Cr₂GdGe₂ (I4/mmm)
functional: DFT (r2SCAN)
density of states within about 0.2 eV of the Fermi level: 0.478 states/eV per atom
largest spin moment on one atom: 6.770 μB

CuAlTe2 (R-3m)
functional: DFT (PBE)
density of states within about 0.2 eV of the Fermi level: 0.469 states/eV per atom
mean Fermi velocity: 5.458 10⁵ m/s
shear modulus (Hill average): 27.34 GPa
Young's modulus (Hill average): 71.54 GPa
Poisson's ratio (Hill average): 0.308
longitudinal speed of sound in a polycrystal: 3.989 km/s

MgPbSSe (P3m1)
functional: PBE+D3(BJ)
formation energy: -0.8 eV/atom

TaNbP2 (Imm2), Imm2 order with 50% unlike pairs
functional: DFT (PBE)
energy relative to the Imm2 order with 33% unlike pairs: -0.663 meV/atom

B₅GaN₄P₂ (Cm), under 2 GPa
functional: GFN1-xTB (tight binding)
volume: 11 Å³/atom

TlV3O2F6 (P21/c)
functional: DFT (r2SCAN)
magnetic moment: 0.5 μB/atom

ordered Sn₀.₅Ge₀.₅S (Pmn2₁), under 2 GPa
functional: DFT-LDA
remark: without LO-TO splitting
highest zone-center phonon: 305 cm-1

Hf₂O₆Sn (P3̄m1), under 2.5 GPa
functional: PET-MAD-S 1.6+D3(BJ) (machine-learned potential)
volume: 11 Å³/atom

GePbCSn (P3m1)
functional: DFT (PBE)
calculated band gap: 0.0 eV

tin monosulfide, 2D form, keeping the SnSe lattice
functional: DFT-LDA
ionization potential: 5.0 eV

NiSi₂Zr (P4/mmm), keeping the TiNiSi₂ lattice
functional: DFT (PBEsol)
density of states within about 0.2 eV of the Fermi level: 0.390 states/eV per atom
mean Fermi velocity: 5.332 10⁵ m/s
largest spin moment on one atom: 0.000 μB

BiS₃Sb, 2D form
functional: DFT-LDA
remark: doubtful
ionization potential: 6.2 eV